Simulation summary

Crystal  Space group  Case  Method  Remark  Result
orthorhombic GaIn5Sr2Zn2  Amm2  -  PET-OMat-S (machine-learned potential)  -  transverse speed of sound in a polycrystal 1.853 km/s; elastic Debye temperature 207.6 K
AsCaClZn  -  Te atom occupying a Cl lattice site in a sheet, 1/8 substitution  GGA-PBEsol  doubtful: the moment doesn't fit the electron count, so bands are partly filled on this k-mesh  calculated widest gap near the Fermi level 0.830 eV; calculated gap between filled and empty levels 0.000 eV
tetragonal AgHoTe2(100) surface  P-42_1m  3.5 Å thin film  r²SCAN  -  largest spin moment on one atom 3.682 μB
hexagonal C2GeV4Zn  P-6m2  N atom occupying a C lattice site, 1/8 substitution  rVV10  -  density of states within about 0.4 eV of the Fermi level 0.674 states/eV per atom
trigonal Al9CoMoNb  P312  Zn atom occupying an Al lattice site (site 3 of 4), 1/27 substitution  LDA  doubtful: it includes the strain energy of another functional's geometry  substitution energy 0.67 eV
orthorhombic Al3Ir2La  Cmcm  neutral Ir on the Al site (5-fold site), simulation box of 24 atoms  GGA-PBEsol  -  density of states within about 0.4 eV of the Fermi level 0.513 states/eV per atom
cubic Rh3Ti  Pm-3m  Sb atom occupying a Rh lattice site, 1/24 substitution  TM  doubtful: it includes the strain energy of another functional's geometry  substitution energy -1.12 eV
monoclinic C2SiTa(010) surface  Cm  6.5 Å thin film  HSE  doubtful  calculated smallest direct gap 0.536 eV
tetragonal Ca5Mg4Sr(110) surface  P4/mmm  11.1 Å thin film  r²SCAN  -  density of states within about 0.2 eV of the Fermi level 1.008 states/eV per atom
tetragonal FeLaRuSi2(100) surface  I-4m2  4.1 Å thin film  vdW-DF-cx  -  density of states within about 0.2 eV of the Fermi level 0.708 states/eV per atom; spin polarisation near the Fermi level -21.26 %; largest spin moment on one atom 1.439 μB
monoclinic CaO4W  C2/c  -  B1WC  -  calculated widest gap near the Fermi level 5.580 eV; calculated gap between filled and empty levels 5.580 eV
orthorhombic Ca3InN3(001) surface  Cmcm  12.5 Å thin film  GGA-PBEsol  -  electron affinity 3.25 eV
UB2O6  -  Zn substituting for B in a sheet, 1 in 6  N12  -  net spin moment of the cell 1 μB; largest spin moment on one atom 0.263 μB
Pt2S3  C2/m  B substituting for S (site 3 of 3), 1 in 18  r2SCAN+D3(BJ)  -  lattice constant a 6.135 Å; lattice constant b 3.542 Å; lattice constant c 16.64 Å; mean distance from the doped site to its 3 nearest neighbours 2.051 Å; change in volume per atom 0.475 %
tetragonal La5NS4(110) surface  I4/mmm  11.5 Å thin film  GGA-PBEsol  -  density of states within about 0.2 eV of the Fermi level 0.490 states/eV per atom
trigonal MnS2  P-3m1  two-dimensional crystal, 1L  LDA  -  electron affinity 5.74 eV
monoclinic Cd3MgO8Sn2  Pm  -  TASK  doubtful  hole mass (harmonic mean over directions) 2.435 m_e
monoclinic AgAuS  P2_1/m  -  GW (G0W0 from r2SCAN)  -  calculated widest gap near the Fermi level 0.752 eV; calculated gap between filled and empty levels 0.752 eV
triclinic F6InPt  P-1  neutral missing Pt atom, simulation box of 32 atoms  r²SCAN  -  mean outward shift of the defect site's first shell of neighbours 0.335 Å; largest shift of a host atom 0.492 Å
tetragonal CoGaMo(100) surface  I4mm  11.0 Å thin film  GGA-PBEsol  -  surface energy 2.86 J/m²
orthorhombic MnO4W  Cmcm  neutral H interstitial, 36-atom simulation cell, with respect to the elemental phases  r2SCAN+rVV10  not the ground state; doubtful: it includes the strain energy of another functional's geometry  formation energy 1.31 eV
orthorhombic PdRhSc2  Immm  -  PET-MAD-S 1.6 (machine-learned potential)  -  bulk modulus 123 GPa
Au2Cu2SnBi  I4mm  -  r²SCAN  -  density of states within about 0.4 eV of the Fermi level 0.334 states/eV per atom
ilmenite-type ZnGeO3  R-3  Au substituting for Zn, 1 in 8  r²SCAN  -  net spin moment of the cell 0.999 μB; largest spin moment on one atom 0.534 μB